Hf₆ZnGa₂ intermetallic (space group P6̄2m, no. 189)
functional: GGA-PBEsol
density of states within about 0.4 eV of the Fermi level: 0.923 states/eV per atom

Sn₃PtS₅Te₃ (space group Cm, no. 8), neutral Sn-site vacancy (VSn) (site 3 of 3), 24-atom cell
functional: HSE12
density of states within about 0.4 eV of the Fermi level: 0.097 states/eV per atom

magnesium rhodium silicide MgRh₆Si₄ (space group P6̄m2, no. 187), As-on-Si substitution (AsSi) (9-fold site), 1 in 12
functional: r2SCAN-L
density of states within about 0.4 eV of the Fermi level: 0.381 states/eV per atom

lanthanum rhodium aluminum germanide La₂Rh₄AlGe₃ (space group P4̄m2, no. 115), neutral Rh-site vacancy (VRh) (site 3 of 3), 30-atom cell
functional: HISS
density of states within about 0.4 eV of the Fermi level: 0.423 states/eV per atom

CaPdAuAg intermetallic (space group I4̄m2, no. 119), Co-on-Au substitution (CoAu), 1 in 8
functional: GGA-PBEsol
density of states within about 0.4 eV of the Fermi level: 0.366 states/eV per atom
spin polarisation near the Fermi level: -26.07 %
net spin moment of the cell: 1.414 μB
largest spin moment on one atom: 1.592 μB

MgMnHfSe4 (space group Imma), Ag substituting for Mn, 1 in 4
functional: GGA-PBEsol
remark: doubtful: the moment doesn't fit the electron count, so bands are partly filled on this k-mesh
density of states within about 0.4 eV of the Fermi level: 0.208 states/eV per atom
spin polarisation near the Fermi level: 6.11 %
net spin moment of the cell: 5.533 μB
largest spin moment on one atom: 4.213 μB

δ-chromium, substitutional Na (NaCr) (12-fold site), 1 in 32
functional: optB88-vdW
density of states within about 0.4 eV of the Fermi level: 0.972 states/eV per atom

dicobalt boride (space group I4/mcm, no. 140), Al-on-B substitution (AlB), 1 in 8
functional: SOGGA11
density of states within about 0.4 eV of the Fermi level: 1.160 states/eV per atom
spin polarisation near the Fermi level: -45.88 %
net spin moment of the cell: 14.26 μB
largest spin moment on one atom: 0.989 μB